formula	symmetry	theory	E_form [eV/atom]
Sc4Hf2Zr	#71	DFT (r2SCAN)	0.05